Simulation summary

At the r²SCAN+U level, PbFe$_{3}$Ti$_{4}$O$_{12}$ (Im-3) shows a V/N of 11 Å³ per atom.
At the r²SCAN level, Lu$_{3}$GaC (Pm-3m) shows a shear modulus of 83.6 GPa and a modulus of elasticity of 194 GPa.
According to HSE, tetragonal perovskite sodium tantalate has a theoretical VBM–CBM gap of 3.8 eV. Experimentally, NaTaO3 (orthorhombic, Pnma) has a band gap of 4.1 eV (direct).
At the r²SCAN+rVV10 level, barium metasilicate (Pbcm) shows a formation energy of -3.2 eV/atom. When BaSiO3 (P212121) is measured, the formation enthalpy is -1618 kJ/mol (298 K).